{"formula": "ZrRuP₂", "sg": "P6₃/mmc, #194", "xc": "r2SCAN+rVV10", "E_f [eV/atom]": -0.86}
{"formula": "dhcp Co", "sg": "P63/mmc", "xc": "r2SCAN meta-GGA", "magnetization M [μB per atom]": 1.78, "measured": "Co (fcc, Fm-3m): saturation moment per atom = 1.7 μB (bulk phase value)"}
{"formula": "Rb₇TlGe₇SiTe₁₂", "sg": "R3, #146", "xc": "HSE06 hybrid DFT", "calculated minimum direct energy gap [eV]": 1.86, "calculated energy gap including spin-orbit interaction [eV]": 1.61}
{"formula": "rutile iron difluoride", "sg": "P4₂/mnm, #136", "xc": "a study of an altermagnet's splitting in HSE06 (with r2SCAN+U's k-mesh correction)", "remark": "from a coarse k-mesh", "average altermagnetic spin splitting (HSE06) [eV]": 0.011}
{"formula": "YGa₃O₆", "sg": "Pbca, #61", "xc": "r2SCAN meta-GGA", "magnetization M [μB per atom]": 0.00}
{"formula": "BaCaLaF₇", "sg": "P2₁/c, #14", "case": "no spin", "xc": "r2SCAN+U", "E_f [eV/atom]": -4.33}
{"formula": "CuNiFeKrS₄", "sg": "P2₁/m, #11", "xc": "r2SCAN+rVV10", "ρ [g/cm³]": 4.04, "formation energy ΔE_cp relative to the most competing phases [meV per atom]": 125, "cohesive energy E_c [eV/atom]": 3.61, "total density of states (TDOS) at E_F [per eV per atom]": 0.35}
{"formula": "ErNi₂ScO₅", "sg": "P1̄, #2", "xc": "r2SCAN+U", "formation energy ΔE_cp relative to the most competing phases [meV per atom]": 36}
{"formula": "CaNiSnN₂", "sg": "P2₁/m, #11", "xc": "r2SCAN meta-GGA", "ρ [g/cm³]": 5.18, "formation energy ΔE_cp relative to the most competing phases [meV per atom]": 93, "cohesive energy E_c [eV/atom]": 4.34, "total density of states (TDOS) at E_F [per eV per atom]": 0.30}
{"formula": "RuB₃", "sg": "P3m1, #156", "xc": "r2SCAN meta-GGA", "magnetization M [μB per atom]": 0.00}
{"formula": "V₄N₅", "sg": "I4/m, #87", "case": "(100) slab", "xc": "r2SCAN meta-GGA", "surface formation energy [J m⁻²]": 1.18}
{"formula": "Ti2SnO4", "sg": "I41/a", "xc": "r2SCAN+U+rVV10", "largest local moment [μB]": 0.69, "saturation magnetisation μ_0M_s [T]": 0.00, "energy change from FM to the most stable non-FM ordering [meV per magnetic atom]": -15}
{"formula": "YW₄B", "sg": "P2₁/m, #11", "xc": "r2SCAN meta-GGA", "calculated band gap E_g [eV]": 0.00}
{"formula": "LaTi₃O₆", "sg": "Cc, #9", "xc": "r2SCAN+U", "remark": "the magnetic order is undecided", "magnetization M [μB per atom]": 0.00}
{"formula": "MgTa₂N₄", "sg": "I4̄2d, #122", "xc": "PET-MAD, harmonic, on a structure that the potential relaxed and DFT didn't", "frequency of the softest zone-centre optic mode with a machine-learning interatomic potential (negative when imaginary) [cm⁻¹]": 45, "highest zone-centre mode wavenumber from an ML force field neglecting LO/TO splitting [cm⁻¹]": 753, "lowest vibrational wavenumber among modes that double the unit cell (machine-learned force field, negative when imaginary) [cm⁻¹]": 11, "imaginary soft-mode frequency from an ML potential (most negative value, 0 if none) [cm⁻¹]": 0, "phonon ω_max (MLIP) [cm⁻¹]": 772, "⟨ω_ph⟩ (ML potential) [cm⁻¹]": 394}
{"formula": "MgGeO₂(OH)₂", "sg": "P2₁, #4", "xc": "HSE06+D3", "calculated band gap E_g [eV]": 5.69}